Simulation summary

β-Ga2O3 in C2/m, Fe on Ga's site next to Li on Ga's site, charge 0, spin 5/2, on the Ga site with 4 O at a mean 1.84 Å and the Ga site with 6 O at a mean 2.00 Å, about C1 symmetry, nucleus: Li with 4 O at 1.81 to 2.00 Å, part of the defect, 3.27 Å from the atom with the most spin by DD-PBE0 on HSE06 geometries => isotropic HFCC of ⁷Li -0.27 MHz, dipolar HFCC A_dip of ⁷Li (A∥ = A_iso + 2A_dip) -0.67 MHz, ⁷Li quadrupolar coupling constant CQ 0.17 MHz, Voronoi spin population of the atom 0.000 electrons